Computed values

formula	space group	system	theory	remark	result
BN	P-6m2, hexagonal	uniaxial strain ε = -0.5% along [11-20]	LDA	-	lowest optical phonon at the zone centre (negative if imaginary) 63.65 cm⁻¹
CSi3	P-4m2	-	PET-OMAD-S (machine-learned potential)	-	lowest optical phonon at the zone centre (negative if imaginary) 211.1 cm⁻¹
Y4AsO4Cl	C2/m	-	SevenNet-l3i5 (machine-learned potential)	-	lowest optical phonon at the zone centre (negative if imaginary) 45.74 cm⁻¹
trigonal Te	-	uniaxially strained by +3.6% along [0001], zero transverse strain	PBE	-	lowest optical phonon at the zone centre (negative if imaginary) 75.62 cm⁻¹
Rb2PdBr4	P4/mmm, tetragonal	lattice parameters set to K2PdBr4 values	PBEsol	-	lowest optical phonon at the zone centre (negative if imaginary) 65.74 cm⁻¹
anatase TiO2	-	-	PBEsol	-	lowest optical phonon at the zone centre (negative if imaginary) 134.3 cm⁻¹
MoSeTe	-	two-dimensional structure, both in-plane lattice constants changed by +1.5%	PET-MAD-S 1.6 (machine-learned potential)	-	lowest optical phonon at the zone centre (negative if imaginary) 128.3 cm⁻¹
MoRu2Al	Fm-3m, cubic	-	PET-MAD-S 1.6 (machine-learned potential)	-	lowest optical phonon at the zone centre (negative if imaginary) 134.0 cm⁻¹
low quartz (SiO2)	-	-	PBEsol	-	lowest optical phonon at the zone centre (negative if imaginary) 121.5 cm⁻¹
Pb3Mg2S3Se2	R3m	-	PET-OMat-S (machine-learned potential)	-	lowest optical phonon at the zone centre (negative if imaginary) 34.56 cm⁻¹
In4Sb3P	P-43m	-	PBEsol	-	lowest optical phonon at the zone centre (negative if imaginary) 42.83 cm⁻¹
PtNi3Ga4	Cmmm, orthorhombic	-	PBEsol	-	lowest optical phonon at the zone centre (negative if imaginary) 65.48 cm⁻¹
ScSbSe2Te	-	two-dimensional structure	MACE-MPA-0 (machine-learned potential)	-	lowest optical phonon at the zone centre (negative if imaginary) 54.15 cm⁻¹
ordered W0.5Mo0.5N	Pmm2, orthorhombic	-	PBEsol	-	lowest optical phonon at the zone centre (negative if imaginary) 110.3 cm⁻¹
TaWMo2Se8	Pmm2, orthorhombic	-	GFN1-xTB (tight binding)	-	lowest optical phonon at the zone centre (negative if imaginary) 16.77 cm⁻¹
Sr2ZrTiO6	P4/mmm	at 5 GPa	rigid-ion Morse (force field)	-	lowest optical phonon at the zone centre (negative if imaginary) -101.5 cm⁻¹
δ′-LiAl3	-	uniaxial strain ε = +1.5% along [111]	CHGNet 0.3.0 (machine-learned potential)	-	lowest optical phonon at the zone centre (negative if imaginary) 143.4 cm⁻¹
PbSiC2	P3m1, trigonal	ε_biax = -0.5% in the (10-10) plane	PET-OMat-S (machine-learned potential)	-	lowest optical phonon at the zone centre (negative if imaginary) 137.5 cm⁻¹
NaPSeTe	R3m, rhombohedral	-	PBEsol	-	lowest optical phonon at the zone centre (negative if imaginary) 93.43 cm⁻¹; mean electronic relative permittivity 19.62; long-wavelength refractive index (mean over directions) 4.430
ordered Sn0.125Si0.875	Amm2, orthorhombic	-	r2SCAN	-	lowest optical phonon at the zone centre (negative if imaginary) 69.53 cm⁻¹
Mn2SiO4	Fd-3m, cubic	-	PET-OMat-S (machine-learned potential)	not the ground state	lowest optical phonon at the zone centre (negative if imaginary) 103.5 cm⁻¹
pyrochlore La2Ti2O7	Fd-3m	+2% biaxial strain in the (001) plane, other dimensions held	r2SCAN	-	lowest optical phonon at the zone centre (negative if imaginary) -191.5 cm⁻¹
MnFe	P-6m2, hexagonal	-	MEAM (force field)	-	lowest optical phonon at the zone centre (negative if imaginary) 124.3 cm⁻¹
ordered Sn0.5Si0.5O2	Cmmm, orthorhombic	lattice parameters set to TiSiO4 values	BLYP	-	lowest optical phonon at the zone centre (negative if imaginary) -65.93 cm⁻¹
Zr2NbWC4	C2/m, monoclinic	-	PET-OMat-S (machine-learned potential)	-	lowest optical phonon at the zone centre (negative if imaginary) 95.77 cm⁻¹
In2SeS	P-6m2	-	SevenNet-l3i5+D3(BJ) (machine-learned potential)	-	lowest optical phonon at the zone centre (negative if imaginary) 18.99 cm⁻¹
SnZnSSe	-	sheet	PBEsol	-	lowest optical phonon at the zone centre (negative if imaginary) 71.67 cm⁻¹
Fe2GaB2	Cmmm, orthorhombic	-	MACE-MPA-0 (machine-learned potential)	-	lowest optical phonon at the zone centre (negative if imaginary) 132.4 cm⁻¹
SnWO5	Pm	-	SevenNet-0 (machine-learned potential)	-	lowest optical phonon at the zone centre (negative if imaginary) 16.80 cm⁻¹
Fe3Pt2Pd3	P-4m2, tetragonal	-	EAM (force field)	-	lowest optical phonon at the zone centre (negative if imaginary) 89.92 cm⁻¹
SnGeO4	P2/c	-1.2% biaxial strain in the (100) plane	PBEsol	-	lowest optical phonon at the zone centre (negative if imaginary) 149.7 cm⁻¹; mean electronic relative permittivity 4.682; long-wavelength refractive index (mean over directions) 2.164
MgS	P63mc, hexagonal	-	CHGNet 0.3.0 (machine-learned potential)	-	lowest optical phonon at the zone centre (negative if imaginary) 41.26 cm⁻¹